{"compound": "indium antimonate", "space_group": "Cmmm, no. 65", "method": "r2SCAN", "shear modulus [GPa]": 84, "Young's modulus [GPa]": 219}
{"compound": "TiNb₄Mo₃", "space_group": "R3̄m, no. 166", "method": "r2SCAN", "shear modulus [GPa]": 68, "Young's modulus [GPa]": 183}
{"compound": "Tl2SbSe", "space_group": "P4/mmm", "method": "r²SCAN+rVV10", "shear modulus [GPa]": 22, "Young's modulus [GPa]": 58}
{"compound": "Hf₃Pd₅", "space_group": "P4/mmm, no. 123", "method": "r2SCAN", "shear modulus [GPa]": 56, "Young's modulus [GPa]": 152}
{"compound": "MnP-type iridium monosilicide", "space_group": "Pnma, no. 62", "method": "PBEsol", "shear modulus [GPa]": 93, "Young's modulus [GPa]": 246}
{"compound": "Fe₂CoGa₄", "space_group": "C2/m, no. 12", "method": "r2SCAN", "shear modulus [GPa]": 55, "Young's modulus [GPa]": 142}
{"compound": "CuHgTe₂", "space_group": "I4̄2d, no. 122", "method": "r²SCAN+rVV10", "shear modulus [GPa]": 11, "Young's modulus [GPa]": 30}
{"compound": "Ca2Ni4Ge3P", "space_group": "P4mm", "method": "r2SCAN", "shear modulus [GPa]": 52, "Young's modulus [GPa]": 134}
{"compound": "Nb₆NiRh", "space_group": "Pm3̄, no. 200", "method": "r2SCAN", "shear modulus [GPa]": 87, "Young's modulus [GPa]": 228}
{"compound": "CdBeO₂", "space_group": "I4̄2d, no. 122", "method": "r²SCAN+rVV10", "shear modulus [GPa]": 60, "Young's modulus [GPa]": 161}
{"compound": "Hf₆Al₂N", "space_group": "Fm3̄m, no. 225", "method": "r2SCAN", "shear modulus [GPa]": 49, "Young's modulus [GPa]": 132}
{"compound": "magnesium difluoride", "space_group": "Pbcn, no. 60", "method": "r2SCAN", "shear modulus [GPa]": 53, "Young's modulus [GPa]": 136, "lab value": "MgF2 (P42/mnm): shear modulus = 53.9 GPa; MgF2 (tetragonal, P42/mnm): Young's modulus = 138.5 GPa"}
{"compound": "MnPd3Ge2", "space_group": "Pnma", "method": "r2SCAN", "shear modulus [GPa]": 50, "Young's modulus [GPa]": 134}
{"compound": "RbSr₂As₅", "space_group": "Cmc2₁, no. 36", "method": "r²SCAN+rVV10", "shear modulus [GPa]": 21, "Young's modulus [GPa]": 54}
{"compound": "Co₁₀AlB₃", "space_group": "Fm3̄m, no. 225", "method": "r2SCAN", "shear modulus [GPa]": 83, "Young's modulus [GPa]": 222}
{"compound": "Ca₃Sb₂O", "space_group": "Cmcm, no. 63", "method": "r²SCAN+rVV10", "shear modulus [GPa]": 29, "Young's modulus [GPa]": 72}
{"compound": "SrLa₂Cu₆", "space_group": "P6/mmm, no. 191", "method": "LDA", "shear modulus [GPa]": 21, "Young's modulus [GPa]": 58}
{"compound": "sudburyite (palladium monoantimonide)", "space_group": "P6₃/mmc, no. 194", "method": "r²SCAN+rVV10", "shear modulus [GPa]": 35, "Young's modulus [GPa]": 95}
{"compound": "VGa", "space_group": "P4/mmm, no. 123", "method": "r2SCAN", "shear modulus [GPa]": 68, "Young's modulus [GPa]": 172}
{"compound": "Zn₁₅Hf₁₆RuO₄₈", "space_group": "P1, no. 1", "method": "r2SCAN", "shear modulus [GPa]": 76, "Young's modulus [GPa]": 201}
{"compound": "Ta₂NbOs", "space_group": "Fm3̄m, no. 225", "method": "r2SCAN", "shear modulus [GPa]": 108, "Young's modulus [GPa]": 284}
{"compound": "Y2Zn5Al3", "space_group": "Ibam", "method": "r2SCAN", "shear modulus [GPa]": 48, "Young's modulus [GPa]": 122}
{"compound": "Sc₄Fe₃Ga₁₆", "space_group": "P4/mmm, no. 123", "method": "r2SCAN", "shear modulus [GPa]": 52, "Young's modulus [GPa]": 132}
{"compound": "Ca₃La₃Ge₄", "space_group": "Amm2, no. 38", "method": "r2SCAN", "shear modulus [GPa]": 41, "Young's modulus [GPa]": 98}
{"compound": "La₄IrO₇", "space_group": "C2/m, no. 12", "method": "r2SCAN", "shear modulus [GPa]": 53, "Young's modulus [GPa]": 139}
{"compound": "Hf₄BN₃", "space_group": "Pm3̄m, no. 221", "method": "r2SCAN", "shear modulus [GPa]": 179, "Young's modulus [GPa]": 433}
{"compound": "NaZnP", "space_group": "P6₃/mmc, no. 194", "method": "r2SCAN", "shear modulus [GPa]": 32, "Young's modulus [GPa]": 78}
{"compound": "Nb₄N₅", "space_group": "I4/m, no. 87", "method": "r²SCAN+rVV10", "shear modulus [GPa]": 175, "Young's modulus [GPa]": 438}
{"compound": "NiZnGa", "space_group": "P4₂/mmc, no. 131", "method": "r2SCAN", "shear modulus [GPa]": 57, "Young's modulus [GPa]": 148}
{"compound": "Sc₂GeSe", "space_group": "R3̄m, no. 166", "method": "r²SCAN+rVV10", "shear modulus [GPa]": 52, "Young's modulus [GPa]": 128}
{"compound": "Ta₂Fe₇", "space_group": "Fmmm, no. 69", "method": "r2SCAN", "shear modulus [GPa]": 65, "Young's modulus [GPa]": 173}
{"compound": "Ta₄Ni₃", "space_group": "P6/mmm, no. 191", "method": "PBEsol", "shear modulus [GPa]": 125, "Young's modulus [GPa]": 318}